1. MoO2, 2D sheet: r²SCAN+SOC E_vac − E_VBM 6.89 eV
2. HgZnCl4, 2D sheet, uniaxially strained in-plane by +1.5%, normal to a shortest lattice vector: revPBE E_vac − E_VBM 7.54 eV
3. Ge2PBr, 2D sheet, uniaxial Δa/a0 = -1.2%, with a the shortest lattice vector: DFT (PBE) E_vac − E_VBM 5.49 eV
4. Bi3SbTe6, 2D sheet, biaxially strained in plane by -1.5%: HSE06 hybrid DFT E_vac − E_VBM 5.33 eV
5. In3Al2GaSe6, sheet: PBEsol+D3(BJ) (remark: doubtful) E_vac − E_VBM 5.94 eV
6. Cu2WS2Se2, 2D sheet: HSEsol (remark: doubtful: the step to a band edge, which was taken from another method's bands, may not hold here) E_vac − E_VBM 6.32 eV
7. MoTe2, 2D sheet, biaxially strained in plane by +4%: HSE06 hybrid DFT E_vac − E_VBM 5.42 eV
8. In2TeSe, 2D sheet, biaxially strained in plane by +1%: DFT (PBE) (remark: doubtful) E_vac − E_VBM 5.46 eV
9. WMoS4, sheet, +1% biaxial strain in its plane: DFT-LDA E_vac − E_VBM 6.10 eV
10. WMoO6, 2D sheet, biaxially strained in plane by +1.6%: PW91 (remark: doubtful) E_vac − E_VBM 8.80 eV
11. HfZrS4, 2D sheet: PBE0@PBE E_vac − E_VBM 7.34 eV
12. Mo2Te3S, 2D sheet: DFT (PBEsol) (remark: doubtful) E_vac − E_VBM 4.74 eV
13. Sn2SO, 2D sheet, biaxially strained in plane by -2%: RPBE (remark: doubtful) E_vac − E_VBM 4.84 eV
14. Bi3AsSe6, 2D sheet: PW91+SOC (remark: doubtful) E_vac − E_VBM 5.78 eV
15. SnS, 2D sheet: LAK (remark: doubtful) E_vac − E_VBM 6.97 eV
16. MoSeTe, 2D sheet: HSE06 hybrid DFT (remark: doubtful) E_vac − E_VBM 5.90 eV
17. ZrSSe, 2D sheet: rSCAN (remark: doubtful) E_vac − E_VBM 6.82 eV
18. Pt2SSe3, 2D sheet, biaxially strained in plane by -2%: DFT (PBEsol) (remark: doubtful) E_vac − E_VBM 5.54 eV
19. Al6Se5S, 2D sheet: DFT-LDA E_vac − E_VBM 6.00 eV
20. PbSnO2, 2D sheet, biaxially strained in plane by +3.2%: WC E_vac − E_VBM 4.28 eV
21. Sn2GeMgO4, 2D sheet: HSE06@PBE (remark: doubtful) E_vac − E_VBM 5.28 eV
22. In5GaSe6, 2D sheet, biaxially strained in plane by +0.75%: DFT (PBEsol) (remark: doubtful) E_vac − E_VBM 5.93 eV
23. GeSe, 2D sheet: HSE06@PBE E_vac − E_VBM 4.78 eV
24. As2STe2, 2D sheet: DFT (PBEsol) (remark: doubtful) E_vac − E_VBM 5.81 eV
25. PtSe2, 2D sheet, biaxially strained in plane by -1%: RPBE E_vac − E_VBM 5.58 eV
26. ZrTiS2Se2, 2D sheet, uniaxial Δa/a0 = +0.5%, with a the shortest lattice vector: r2SCAN meta-GGA E_vac − E_VBM 5.89 eV
27. Hf3SnS8, 2D sheet, lattice fixed to that of SnPt3S8: HSEsol E_vac − E_VBM 6.94 eV
28. SbNbC2, 2D sheet, uniaxially strained in-plane by -1.2%, normal to a shortest lattice vector: HSE06@PBE (remark: doubtful) E_vac − E_VBM 6.12 eV
29. BiSbSe3, 2D sheet: DFT (PBE) (remark: doubtful) E_vac − E_VBM 5.89 eV
30. BiI3, 2D sheet: HSE06@PBE E_vac − E_VBM 6.91 eV
31. WMoSe3Te, 2D sheet: HSE06 hybrid DFT (remark: doubtful) E_vac − E_VBM 5.69 eV
32. Sb2S3, 2D sheet: DFT (PBEsol) E_vac − E_VBM 5.37 eV